Calculated properties

We ran PET-OMAD-S (machine-learned potential) on Ti2WAl9 [Fmmm] and found that its Voigt–Reuss–Hill shear modulus is 88.87 GPa, its E_Hill is 212.2 GPa, its largest normal-mode wavenumber at the simulation cell's Brillouin-zone center is 380.7 1/cm, its mixing enthalpy with respect to I4/mmm TiAl3 and I4/mmm WAl3 is -17.11 meV/atom, its Poisson's ratio νH in the Hill approximation is 0.194 and its longitudinal sound velocity vl (polycrystalline) is 7.014 km s⁻¹.

When Ti2V2C3N [R-3m] is calculated with HSE06, the computed VBM–CBM gap is 0.00 eV.